Computed values

When gaseous Cu(nacnac)(N2) (name: (N,N'-dimethyl-2,4-pentanediiminato)(dinitrogen)copper) is calculated with G0W0@ωB97X-D3(BJ)//ωB97X-D3(BJ) (remark: not checked against measurements), the IE of occupied level 25, numbered from the top with degenerate levels merged is 20.8 eV, the IE of occupied level 26, numbered from the top with degenerate levels merged is 21.8 eV, the IE of occupied level 27, numbered from the top with degenerate levels merged is 22.3 eV, the IE of occupied level 28, numbered from the top with degenerate levels merged is 23.3 eV, the IE of occupied level 29, numbered from the top with degenerate levels merged is 23.9 eV and the IE of occupied level 30, numbered from the top with degenerate levels merged is 27.5 eV.